| Crystal | System | Functional | Remark | Net s spin on the atom (in its PAW sphere) [electrons] |
|---|---|---|---|---|
| a-InGaZnO4 at a low density of 5.24 g/cm³ | H atom (neighbours Zn at 1.74 Å (which has 4 O); nearest O at 2.22 and 2.39 Å) with the most spin in its sphere at interstitial H (charge 0; as H on metal; nearest metals Zn at 1.7 Å, Zn at 2.3 Å, Zn at 2.9 Å, Ga at 3.1 Å and In at 3.4 Å) | r²SCAN | a learned potential made the glass; this form is never the stable one in HSE06 | 0.271 |